First-principles data

TASK run on ZrTaAg(100) surface [P4/nmm], slab thickness = 5.1 Å finished: electronic DOS in a window of about ±0.2 eV centered on the Fermi energy = 0.906 states/eV per atom
r²SCAN run on RhNiZn2(110) surface [Fm-3m], slab thickness = 8.2 Å finished: average distance from each atom to its closest neighbor = 2.512 Å, slab thickness between the outermost nuclei = 6.516 Å, shortest interatomic distance = 2.475 Å
GAM run on ScAgGa [P63/mmc] finished: electronic DOS in a window of about ±0.2 eV centered on the Fermi energy = 0.783 states/eV per atom
r²SCAN run on TaNb6C3N4 [Cm], O replacing N (site 4 of 4), 1 out of 12 finished: ΔE_sub = -2.20 eV
r²SCAN run on Co3CuAl2 [P3m1] (remark: doubtful) finished: average volume per atom = 12.1 A^3/atom
r²SCAN run on WCo3Ni4 [I4/mmm], Pd replacing Co (next to 4 Co and 8 Ni), 1 out of 12 finished: unit-cell parameter a = 3.504 Å, c lattice constant = 14.77 Å, average nearest-neighbor distance at the 12-coordinate dopant site = 2.564 Å, per-atom volume change ΔV/V_0 = 1.294 %
SCAN+rVV10 run on SnPbGe5Se5Te2 [Imm2] (remark: doubtful: it includes the strain energy of another functional's geometry) finished: excess enthalpy over a mechanical mixture of Imm2 Sn2Ge5Se5Te2 and Imm2 Pb2Ge5Se5Te2 = 0.401 meV/atom
r²SCAN+rVV10 run on NaFeO6I [P312], (11-20) surface, 5.0 Å film finished: ionisation energy = 6.90 eV
PBEsol run on coulsonite (FeV2O4), Mg replacing Fe, 1 out of 4 finished: electronic DOS in a window of about ±0.4 eV centered on the Fermi energy = 0.756 states/eV per atom, near-E_F spin polarization = 80.07 %, net μ_spin per cell = 3.551 Bohr magnetons, maximum local spin moment = 3.118 Bohr magnetons
r²SCAN run on TiIrAl3 [Pm-3m], neutral Ir vacancy, periodic cell with 30 atoms finished: electronic DOS in a window of about ±0.4 eV centered on the Fermi energy = 0.618 states/eV per atom, near-E_F spin polarization = 30.73 %, net μ_spin per cell = 5.514 Bohr magnetons, maximum local spin moment = 1.004 Bohr magnetons
PBEsol run on PtPd2Ge4(10-11) surface [R-3m], slab thickness = 13.5 Å finished: electronic DOS in a window of about ±0.2 eV centered on the Fermi energy = 0.386 states/eV per atom
vdW-DF run on SrIr2GaSn [Cmme], Pb replacing Sn, 1 out of 6 finished: electronic DOS in a window of about ±0.4 eV centered on the Fermi energy = 0.440 states/eV per atom
HSE12 run on NbWC2 [Imm2] finished: electronic DOS in a window of about ±0.4 eV centered on the Fermi energy = 0.402 states/eV per atom
PET-OMAD-S (machine-learned potential) run on Mg3Ge2 [P4/mbm] finished: formation energy per atom = -0.17 eV/atom
PET-OMat-S (machine-learned potential) run on Hg2Zn5Se2Te5 [P1], neutral Te-on-Se antisite (next to 4 Zn), 28-atom cell, from the pure elements finished: ΔE_f = 0.34 eV
WC run on Na4AgI5 [R-3m], neutral Na vacancy (site 2 of 2), 30 atoms per supercell, pure elements as reference (remark: doubtful: it includes the strain energy of another functional's geometry) finished: ΔE_f = 3.22 eV
PBEsol run on PtFeO2, (11-20) film, about 8 Å thick (on the ordered crystal's own axes) finished: unit-cell parameter a = 4.805 Å, b-axis length = 6.264 Å, average distance from each atom to its closest neighbor = 1.911 Å, vertical distance between the top and bottom atoms = 7.029 Å
PBEsol run on MoRh2Zn [P4/mmm] finished: average volume per atom = 13.8 A^3/atom
PET-OMat-S (machine-learned potential) run on Zr2ZnAl(100) surface [I4/mmm], slab thickness = 10.7 Å finished: E_surf = 1.43 J/m^2
MACE-MPA-0 (machine-learned potential) run on Co4Pd2Ni(11-20) surface [R3m], slab thickness = 5.1 Å finished: E_surf = 1.89 J/m^2
r²SCAN+D3(BJ) run on Bi5SbS2Te7 [Cm] finished: average interlayer distance d = 10.33 Å
DD-r²SCANH run on MgNiP2O7 [C2], neutral O vacancy (site 3 of 4), periodic cell with 33 atoms finished: calculated energy of the lowest unoccupied state relative to the highest occupied state = 5.850 eV, net μ_spin per cell = 6 Bohr magnetons, maximum local spin moment = 1.825 Bohr magnetons
r²SCAN run on TaNi9Sb2 [P4/mmm] finished: unit-cell parameter a = 3.671 Å, c lattice constant = 11.05 Å
HSE06 run on ZnMoO4 [P2/c], As substituting for Zn, 1 in 4 (remark: doubtful: differences from other cells or methods may come from unequal k-meshes, smearings or other settings) finished: maximum local spin moment = 0.488 Bohr magnetons